{"compound": "interstitial Si near the interface of HfO2/SiO2 on Si(001)", "system": "0.4 Å into the amorphous SiO2 from interface 2, the first interface of SiO2 with HfO2, bonded to 3 O + 1 Si at charge +2, bonded to 3 O + 1 Si at charge 0", "method": "r2SCAN meta-GGA", "remark": "one site in one model; one charge is only metastable; includes a wider rearrangement of the stack; not converged with the cell's size; the same calculation in HSE06 missed its lab check", "Et − Ev (+2/0), Si [eV]": 1.23}
{"compound": "amorphous ternary oxide containing indium and zinc in a mole ratio of 1 to 5", "system": "Zn atom (bonded to 4 O; 2.58 Å from the defect) at interstitial H (charge +1; as a hydroxyl; nearest metals Zn at 2.3 Å, Zn at 2.4 Å, Zn at 2.6 Å, Zn at 2.7 Å and Zn at 2.8 Å)", "method": "HSE06 on r2SCAN geometries", "remark": "such values missed their lab check; a learned potential made the glass; includes a lasting rearrangement of the glass", "QCC C_Q for Zn-67 [MHz]": 18.9}
{"compound": "HfSiO4", "space_group": "I41/amd", "system": "La on Hf's site next to Y on Hf's site, charge 0, spin 1, about C1 symmetry, nucleus: O with 1 Si at 1.60 Å, 1 Y at 2.29 Å and 1 La at 2.38 Å, 5.39 Å from the atom with the most spin", "method": "HSE06 hybrid DFT", "remark": "the defect's images may have set the spin's place", "atomic p spin population ρp (PAW sphere) [electrons]": 0.317}
{"compound": "amorphous InGaZnO4 (cooled at 3 K/ps)", "system": "O atom (bonded to 1 In, 2 Ga and 1 Zn at 1.92 to 2.28 Å), defect-free, quenched sample 6", "method": "r2SCAN with semicore states", "remark": "such values missed their lab check; a learned potential made the glass", "NQCC C_Q for ¹⁷O [MHz]": 2.70}
{"compound": "an O vacancy near the interface of amorphous ZrO2 on amorphous SiO2", "system": "0.6 Å into the amorphous ZrO2 from interface 2, at a site bonded to 1 Si + 2 Zr", "method": "HSE06 hybrid DFT", "remark": "one site in one model; a nearby site is lower; a lower state of another sort isn't counted; includes a wider rearrangement of the stack; not converged with the cell's size; this method missed its lab check", "effective correlation energy U (negative for negative-U behavior), charge state 0 [eV]": 2.19}
{"compound": "Si0.5Ge0.5(100)-(2×1), with one H on each dimer atom, then modified (H replaced by F: 0.8 per nm²)", "system": "recoil ejection of SiF from the surface, kick along the outward normal to the group SiF as a whole, which has 2 Si-Si and 1 Si-Ge bonds to the surface and whose Si lies 1.57 Å below the highest atom, 1.22 nm² cell at 0 K, one trajectory after a recoil of 8.598 eV", "method": "r2SCAN molecular dynamics", "vertical displacement of SiF at 97.3 fs [Å]": 3.52, "vertical displacement of SiF at 119.8 fs [Å]": 4.02, "vertical displacement of SiF at 143.8 fs [Å]": 4.52}
{"compound": "zinc-blende GaP", "space_group": "F-43m", "system": "Cl on P's site, net spin 1 μB at charge +1 and 0 μB at charge 0", "method": "r2SCAN meta-GGA", "remark": "one charge is never the lowest (negative U); this method missed its lab check", "(+/0) charge transition level above the VBM [eV]": 1.24, "(+/0) charge transition level below the CBM [eV]": 0.61}
{"compound": "supported Mg_5 cluster on a single layer of MoTe2", "system": "non-reacted adsorption configuration", "method": "r2SCAN+rVV10", "remark": "this method missed its lab check", "heaped or upright minus flat-lying energy difference [eV]": 0.31}
{"compound": "hexagonal La2O3", "space_group": "P-3m1", "system": "Zr on La's site next to a vacancy of O, charge +2, spin 1/2, on the O site with 4 La at a mean 2.39 Å, about C3v symmetry, nucleus: La with 7 O at 2.35 to 2.93 Å, 3.82 Å from the atom with the most spin, mean of 6 alike", "method": "r2SCAN on HSE06 geometries", "remark": "hardly checked against measurements for such a metal; the orbital term is left out, and may be large; the isotropic part lacks core polarization", "¹³⁹La isotropic hyperfine coupling constant [MHz]": 11.0, "axial component T of the ¹³⁹La A-tensor (A∥ = a_iso + 2T) [MHz]": 0.27}
{"compound": "(100) slab in vacuum with 7 cation layers cleaved from bulk rock-salt MgO (space group Fm-3m)", "system": "3×3 lateral cell (79 Å²), no adsorbates, 1 substitutional Ba at Mg sites, dopants in the film centre", "method": "PBEsol on r2SCAN+rVV10 geometries", "remark": "not checked against measurements", "solution energy (taking up rock-salt BaO and giving off rock-salt MgO) [eV per Ba]": 4.971, "size of the change in the vacuum-level discontinuity caused by doping [eV]": 0.00}
{"compound": "amorphous oxide with a metal composition of In:Ga:Zn = 3:2:1", "system": "In atom (neighbours O at 2.03, 2.07, 2.14, 2.14 and 2.31 Å; nearest metal In at 3.02 Å; 2.53 Å from the defect) at an O vacancy with one H 3.1 Å away (charge 0; as H on metal; the missing O was bonded to 2 In and 2 Ga; the metals nearest to the vacant site are Zn at 2.2 Å, In at 2.2 Å, In at 2.3 Å, In at 2.5 Å and Ga at 3.6 Å)", "method": "HSE06 on r2SCAN geometries", "remark": "a learned potential made the glass; it may ionize in a larger cell; this form is never the stable one in HSE06", "s contribution to the local spin moment in the PAW sphere [electrons]": 0.008, "p-electron spin moment of the atom within its PAW sphere [electrons]": 0.001, "spin-up minus spin-down d occupation in the atom's PAW sphere [electrons]": 0.001}
{"compound": "amorphous In-Zn oxide (In:Zn = 5:1)", "system": "Zn atom (bonded to 5 O at 2.01 to 2.19 Å), defect-free, quenched sample 5", "method": "LAK on r2SCAN geometries", "remark": "such values missed their lab check; a learned potential made the glass", "QCC C_Q for Zn-67 [MHz]": -9.2}
{"compound": "additional H atom in a-TaC", "system": "single model, transition state limiting the easiest long-range path, neighbours C (1.44 Å), Ta (1.86 Å), Ta (1.88 Å), ZPE not included", "method": "PBEsol on rescaled r2SCAN geometries", "remark": "not checked against measurements; the glass itself settled at a site, which makes this unsure; for H in metallic glasses such barriers are mostly above the measured ones; a learned potential made the glass", "activation energy for diffusion [eV]": 1.64}
{"compound": "WS2", "system": "recoil event initiated on the sulfur sublattice, 2H polytype, 3 W bonds, 150-atom cell, 0 K, lattice relaxed with r2SCAN+rVV10, recoil direction [-1 0.24 0.76 0.03], 38° from a bond, straight path passing 0.9 Å from the S atom 3.0 Å ahead, single trajectory, initial kinetic energy 20.6 eV", "method": "RPBE on r2SCAN geometries", "remark": "not checked against measurements", "maximum potential energy along the trajectory relative to the perfect crystal [eV]": 15.74}
{"compound": "clean Ni(111)", "system": "ordered monolayer of the sulfonic acid C8H18O3S (R-SO3H → RSO3* + ½ H2, R = octyl), 1-molecule cell, 3.21 molecules/nm²", "method": "optB88-vdW on rev-vdW-DF2 geometries", "remark": "this kind of calculation missed its lab check; such changes were mostly too negative; noisy by about 0.05 eV", "ΔΦ [eV]": 0.19}
{"compound": "hydroxylated monoclinic HfO2(-111), with 2.3 terminal OH and 2.3 bridging OH per nm²", "system": "C atom (in C16H40N4Ta; bonded to 3 H and C; one of 9 alike) of reacted Ta(NtBu)(NEt2)3 (turned into C16H40N4Ta (with H from the slab, on O)), coverage 0.57 per nm²", "method": "PBEsol ΔSCF on r2SCAN+rVV10 geometries", "remark": "not checked against measurements; other products may be lower", "core-level C 1s binding-energy shift (relative to C bonded to 3 H and C in gaseous Ta(NtBu)(NEt2)3, a mean over 9 such atoms) [eV]": -0.12}
{"compound": "α-quartz SiO2", "space_group": "P3221", "system": "(Vac_O–Mg_Si) defect complex, total magnetic moment 0 μB for q = +2 and 1 μB for q = +1, metastable configuration at q = +1", "method": "DD-r2SCAN", "remark": "it has rearranged away from the named sites; an unsure charge correction", "ΔQ (+2/+1) [amu^½ Å]": 10.62, "largest atomic displacement between the +2 and +1 charge states [Å]": 1.13}
{"compound": "luzonite Ga0.75Al0.25As", "system": "Pd_Al, atomically ordered alloy", "method": "r2SCAN meta-GGA", "remark": "this charge state isn't settled", "r_min(Pd–As), charge state q = +1 [Å]": 2.41, "Pd displacement from the ideal lattice site, charge state +1 [Å]": 0.23, "r_min(Pd–As), charge state q = 0 [Å]": 2.41, "Pd displacement from the ideal lattice site, charge state 0 [Å]": 0.24, "r_min(Pd–As), charge state q = -1 [Å]": 2.43, "Pd displacement from the ideal lattice site, charge state -1 [Å]": 0.15}
{"compound": "(0001) slab in vacuum with 10 cation layers cleaved from bulk wurtzite ZnO (space group P6_3mc)", "system": "2×2 supercell, 2 OH⁻ adsorbed on the positive surface and as many H⁺ on the negative surface per 36 Å² cell", "method": "r2SCAN+rVV10", "remark": "not checked against measurements; rough", "triplet energy relative to the singlet [eV]": 2.4}
{"compound": "SiC", "space_group": "P63mc", "system": "substitutional In on the Si site at the C core of the basal 90° Shockley partial dislocation, 4H polytype, Burgers vector 1/3⟨1-100⟩, line along ⟨11-20⟩, glide plane (0001), core structure: glide set, with the single-period reconstruction, one defect per 12.3 Å of line", "method": "HSE06 on r2SCAN geometries", "remark": "the same calculation in r2SCAN missed its lab check in Si", "Eb to the dislocation (Eb > 0 attractive), EF − E_VBM = 0.51 eV [eV]": 1.52, "Eb to the dislocation (Eb > 0 attractive), EF − E_VBM = 2.61 eV [eV]": 1.10}
{"compound": "interstitial N near the a-Al2O3/a-InGaZn4O7 interface", "system": "1.7 Å into the amorphous InGaZn4O7 from interface 1, bonded to 1 Al + 2 O at charge +3, bonded to 1 O + 3 Zn at charge -1, Fermi level at the VBM of amorphous InGaZn4O7, against N2 molecules", "method": "r2SCAN meta-GGA", "remark": "one site in one model; not checked against measurements", "E^f (q = 0) [eV]": 3.89, "E^f (q = -1) [eV]": 5.71}
{"compound": "adsorbed CO on clean IrO2(110)", "system": "molecular adsorption, coverage 0.83 nm⁻²", "method": "r2SCAN+rVV10", "remark": "the thin slab distorts", "adsorbate net charge from Bader analysis [e]": -0.01, "work function shift upon adsorption [eV]": 0.01}
{"compound": "amorphous oxide with a metal composition of In:Ga:Zn = 1:1:4", "system": "Ga atom (bonded to 4 O; 2.41 Å from the defect) at interstitial H (charge +1; as a hydroxyl; nearest metals Zn at 2.4 Å, Ga at 2.4 Å, Zn at 2.6 Å, In at 2.7 Å and Ga at 3.3 Å)", "method": "r2SCAN meta-GGA", "remark": "such values missed their lab check; a learned potential made the glass; includes a lasting rearrangement of the glass", "quadrupole interaction constant C_Q of the ⁷¹Ga nucleus [MHz]": 28.0, "asymmetry parameter η of the electric field gradient tensor": 0.17}
{"compound": "clean Cu(111)", "system": "W atom (in ClO2W; bonded to 2 O and Cl, and to Cu of the surface) of reacted WO2Cl2 (split into ClO2W (on Cu) and Cl (on Cu)), adsorbed at an areal density of 1.14/nm²", "method": "r2SCAN ΔSCF on r2SCAN+rVV10 geometries", "remark": "its lab check passed, but had no case like this; its calibration, in a metal, may not carry over; other products may be lower; less sure for a transition metal in a compound", "BE(W 4f7/2) relative to the Fermi edge with single-line experimental calibration [eV]": 32.99}